rev-vdW-DF2//r²SCAN+rVV10 gives the reaction O-H* + O-Sn(OH)3* → (O)2Sn(OH)2* + H2O (condensation; following O-H* + SnCl4 → O-SnCl3* + HCl and then O-SnCl3* + H2O → O-SnCl2(OH)* + HCl and then O-SnCl2(OH)* + H2O → O-SnCl(OH)2* + HCl and then O-SnCl(OH)2* + H2O → O-Sn(OH)3* + HCl; the grafted Sn is bonded to one O and one OH of the surface) on amorphous SiO2 with 4.1 OH per nm² (1.45 nm² cell) (remark: not checked against measurements; one patch of a glass that a learned potential made) an activation energy of 0.24 eV, a reverse energy barrier from the product state before desorption of 0.61 eV and an overall activation energy (maximum energy increase from any state to any later state, including desorption) of 0.78 eV.